In7NP6 in Cm, S substituting for P (site 3 of 3), 1 in 12 by HSE06 (remark: doubtful: it includes the strain energy of another functional's geometry) -> substitutional energy -0.36 eV
hexagonal Rh6CaGe3Sb in P-6m2, No. 187, indium dopant on a germanium site (InGe), 1 in every 9 substituted by PBEsol -> substitutional energy 1.20 eV
hexagonal CoMn3 in P63/mmc, No. 194, iron dopant on a manganese site (FeMn), 1 in every 18 substituted by mBEEF (remark: doubtful: it includes the strain energy of another functional's geometry) -> substitutional energy -0.10 eV
rhombohedral AlFeBi2O6 in R-3, No. 148, cadmium dopant on an iron site (CdFe), 1 in every 4 substituted by r2SCAN (remark: not the ground state) -> substitutional energy 2.18 eV
V4Cr3Ir in P4/mmm, Zr substituting for V, 1 in 16 by OFR2 (remark: doubtful: it includes the strain energy of another functional's geometry) -> substitutional energy 1.25 eV
tetragonal CuAsO4 in I-4, No. 82, zinc dopant on a copper site (ZnCu), 1 in every 4 substituted by vdW-DF-cx (remark: doubtful: it includes the strain energy of another functional's geometry) -> substitutional energy -1.07 eV
monoclinic Zn3Sr in C2/m, No. 12, lithium dopant on a zinc site (LiZn) (site 3 of 3), 1 in every 27 substituted by PET-MAD-S 1.6 (machine-learned potential) -> substitutional energy 0.11 eV
Cd5Hg3S8 in P3m1, I substituting for S (site 3 of 8), 1 in 24 by LDA (remark: doubtful: it includes the strain energy of another functional's geometry) -> substitutional energy 0.45 eV
tetragonal ordered Mg0.5Cd0.5SiP2 in I-4, No. 82, bismuth dopant on a cadmium site (BiCd), 1 in every 4 substituted by optPBE-vdW -> substitutional energy 2.27 eV
Zn6STe5 in Pm, Al substituting for Zn (site 5 of 6), 1 in 12 by HSE06 (remark: doubtful: it includes the strain energy of another functional's geometry) -> substitutional energy 1.43 eV
monoclinic ordered SnSi1.5Ge1.5C in C2, No. 5, iron dopant on a tin site (FeSn), 1 in every 6 substituted by MACE-MPA-0 (machine-learned potential) (remark: doubtful: it relaxed to a cell whose proportions differ from the given one's by over 8%) -> substitutional energy -0.06 eV
trigonal Al2Pd3Hf in P-3m1, No. 164, indium dopant on a palladium site (InPd) (next to 7 Al, 1 Hf and 6 Pd), 1 in every 18 substituted by HSE06 (remark: doubtful: it includes the strain energy of another functional's geometry) -> substitutional energy 2.33 eV
trigonal Al2Ti6N in P-3m1, No. 164, gallium dopant on an aluminum site (GaAl), 1 in every 6 substituted by PET-MAD-S 1.6 (machine-learned potential) -> substitutional energy -0.12 eV
CsCl-type AlRu, gold dopant on an aluminum site (AuAl), 1 in every 16 substituted by PET-OMat-S (machine-learned potential) -> substitutional energy 2.52 eV
cubic Al16Pt7Ti6 in Fm-3m, No. 225, hafnium dopant on a titanium site (HfTi), 1 in every 6 substituted by PBEsol -> substitutional energy -0.30 eV
monoclinic HfSe3 in P21/m, No. 11, indium dopant on a selenium site (InSe) (site 2 of 3), 1 in every 24 substituted by LDA (remark: doubtful: it includes the strain energy of another functional's geometry) -> substitutional energy 0.05 eV